First-principles data

Ga$_{4}$SnSb$_{2}$Se(102) surface (I$\bar{4}$2m, tetragonal), atoms: as cut, against: Si
functional: band alignment (HSE06, as a correction to r2SCAN+rVV10)
HSE06 electron injection barrier from Si: 0.15 eV
VBO relative to Si (HSE06, positive for a VBM below that of Si): -0.62 eV
lowest barrier to carrier injection from silicon with the HSE06 hybrid functional: -0.62 eV